We ran transition-state theory on optB88-vdW//r²SCAN+rVV10 on the reaction Mo(PhEt)2 → C16H19Mo* + H* (by C-H scission; Mo(PhEt)2 = bis(ethylbenzene)molybdenum) at a full inhibitor layer of pyridine (bound by pyridine → C5H4N* + ½ H2; 4.7 per nm²) on bare W(110) surface (1.48 nm² cell, gas at 10 Pa) (remark: not checked against measurements; a structure isn't fully relaxed; the inhibitors move aside, over an unknown barrier; with estimated vibrations) and found that its log10 of the reaction probability per collision (250 °C) is -16.1.
When the reaction [C5H7O2]* + Ru(cymene)(chd) → [C5H7O2]Ru(cymene)* + chd (Ru(cymene)(chd) = (1,3-cyclohexadiene)(p-cymene)ruthenium) at a full inhibitor layer of acetylacetone (enol) (bound by Hacac + NH2* → C5H7O2* + NH3; 3.4 per nm²) on a-Si3N4 surface bearing 4.3 NH2 groups and 4.3 NH groups per nm² (1.16 nm² cell, gas at 10 Pa) is calculated with transition-state theory on rev-vdW-DF2//r²SCAN+rVV10 (remark: not checked against measurements; its edge-sharing tetrahedra may be unusually reactive; no saddle was found; one patch of a glass that a learned potential made; the products lie above the transition state; the slab has a lower form; with estimated vibrations), the log10 of the reaction probability per collision (250 °C) is -24.0.
We ran transition-state theory with Eckart tunneling on ωB97M-V//ωB97X-D3(BJ) on the gas-phase abstraction GeCl4 + H → GeCl3 + HCl and found that its log10 of the reaction probability per collision (100 °C, high-pressure limit) is -7.6, its log10 of the reaction probability per collision (200 °C, high-pressure limit) is -6.3, its log10 of the reaction probability per collision (300 °C, high-pressure limit) is -5.5 and its log10 of the reaction probability per collision (400 °C, high-pressure limit) is -4.9.
We ran transition-state theory on optB88-vdW//r²SCAN+rVV10 on the reaction MoO2Br* + H2 → MoHO2* + HBr on a-SiO2 (4.1 OH/nm²) bearing O-MoO2Br* from O-H* + MoO2Br2 → O-MoO2Br* + HBr (1.45 nm² cell, gas at 10 Pa) (remark: not checked against measurements; no saddle was found; one patch of a glass that a learned potential made; the reference surface relaxed to a lower form; the slab has a lower form) and found that its log10 of the reaction probability per collision (250 °C) is -13.7.
When the reaction O-H* + MoOF4 → O-MoOF3* + HF at a full inhibitor layer of bis(dimethylamino)dimethylsilane (bound by SiMe2(NMe2)2 + H* → SiC4H12N* + C2H7N; 1.8 per nm²), less one molecule per cell, on non-crystalline Al2O3 with 7.2 surface OH groups per square nanometer (1.11 nm² cell, gas at 10 Pa) is calculated with transition-state theory on rev-vdW-DF2//r²SCAN+rVV10 (remark: not checked against measurements; its electronic state is in doubt; one patch of a glass that a learned potential made; the slab has a lower form; with estimated vibrations), the log10 of the reaction probability per collision (400 °C) is -0.1.
We ran transition-state theory with Eckart tunneling on ωB97M-V//ωB97X-D3(BJ) on the gas-phase reaction Hf(CH3O)(MeCp)2(CH3) + Si(NH2)4 → Hf(NHSi(NH2)3)(MeCp)2(CH3) + CH3OH (second reactant: a molecular model of an amino group; surface modeled: silicon nitride) (remark: not checked against measurements) and found that its log10 of the reaction probability per collision (100 °C, high-pressure limit) is -15.6, its log10 of the reaction probability per collision (200 °C, high-pressure limit) is -13.9, its log10 of the reaction probability per collision (300 °C, high-pressure limit) is -12.7 and its log10 of the reaction probability per collision (400 °C, high-pressure limit) is -11.9.
When the reaction [C2H5O]* + Ru(EtCp)2 → EtCp* + [C2H5O]Ru(EtCp) (Ru(EtCp)2 = bis(ethylcyclopentadienyl)ruthenium) at a full inhibitor layer of ethanol (bound by EtOH → C2H5O* + ½ H2; 6.7 per nm²), less one molecule per cell, on pristine TiN(100) (1.78 nm² cell, gas at 10 Pa) is calculated with transition-state theory on rev-vdW-DF2//r²SCAN+rVV10 (remark: not checked against measurements; a lower path may exist; from a constrained structure, not a true saddle; with estimated vibrations), the log10 of the reaction probability per collision (250 °C) is -58.8.
We ran transition-state theory with Eckart tunneling on ωB97M-V//ωB97X-D3(BJ) on the reaction of BCl3 with CH3OH to form BCl2OCH3 and HCl in the gas phase (remark: this method missed its lab check on rates) and found that its log10 of the reaction probability per collision (100 °C, high-pressure limit) is -7.5, its log10 of the reaction probability per collision (200 °C, high-pressure limit) is -7.0, its log10 of the reaction probability per collision (300 °C, high-pressure limit) is -6.6 and its log10 of the reaction probability per collision (400 °C, high-pressure limit) is -6.2.